periclase (magnesium monoxide), point defect Ge_Mg, neutral, 1e20 defects/cm³ by HSE06 (partly with r2SCAN force constants) + T-matrix and Boltzmann transport (remark: the same calculation in r2SCAN missed its lab check) → reduction of the lattice thermal conductivity at 300 K 23 %, added thermal resistivity at 300 K 5.6 m K/kW